Task: estimate the r²SCAN result for (Li, F)-codoped ZnO (10^18.1 and 10^17.9 cm⁻³, respectively) grown at 1000 °C with anion share 0.9 under a hydrogen partial pressure of 10^0 bar and post-annealed at 900 °C (remark: hydrogen from H2 or its compound with the anion, whichever gives it the lower chemical potential).
Answer: Fermi energy εF at a temperature of 300 K 0.250 eV, acceptor ionization energy 0.234 eV, base-10 logarithm of the compensating charge per cubic centimeter 17.81, log10 dopant solubility [cm^-3] 20.82 and supersaturation of the dopant -0.123 eV